First-principles data

amorphous CaMgSi2O6 network, reaction Ca-O + NH3 → Ca-NH2 + H-O of one molecule with one Ca-O bond, at one 2.31 Å bond picked for a low transition state and for a low product, with the attacked Ca bonded to 6 O, and the leaving O to 1 Si and 2 Ca at angles of 108° and 132° to the bond, at the transition state by r²SCAN+rVV10 (remark: a learned potential made the glass; other bonds change too; the attacked bond doesn't fully break) => imaginary normal-mode frequency with the remainder of the glass matrix immobilized 354 cm-1, distance of the departing oxygen atom from the attacked calcium atom 2.54 angstrom, distance between the attacked Ca and the N of the molecule 2.47 angstrom, separation between the incoming molecule's N and the transferred H 1.71 angstrom, distance between the leaving-group oxygen and the transferring hydrogen 1.00 angstrom
bare Co(0001) substrate, ordered monolayer of the phosphonic acid C18H39O3P (R-PO(OH)2 → RPO3H* + ½ H2, R = octadecyl), 4.76 molecules/nm², 1 per cell by rev-vdW-DF2 => number of tail bonds in the gauche conformation 0 per cell, average number of bonds to the surface 3 per molecule, average O–Co bond length (molecule–surface) 2.14 angstrom
an O vacancy holding one H in amorphous In-Hf oxide (In:Hf = 5:1), mean over sites by HISS (remark: a learned potential made the glass; not checked against measurements; leaves out sites that trap nothing, so probably too deep for the whole film; some of its traps are shallow in r2SCAN, and may ionise in a larger cell) => (+/-) CTL below the CBM -0.35 eV, CTL (+1/-1) depth from the CBM, including any downhill hop at each charge -0.44 eV
3C-silicon carbide, W at the Si position, charge state +1, 1 unpaired electron, free-carrier scattering neglected by HSE06 (partly with r²SCAN force constants) + T-matrix and Boltzmann transport (remark: the same calculation in r2SCAN missed its lab check on dopants that give free carriers; the defect's scattering is probably a little low; leaves out scattering by the defect's spin or reorientation; from a small supercell, whose images affect the defect strongly; the force constants are rough) => threshold defect concentration (10% decrease in lattice thermal conductivity κ_lat, 300 K) 1.1e+18 per cm³, threshold defect concentration (50% decrease in lattice thermal conductivity κ_lat, 300 K) 2.7e+19 per cm³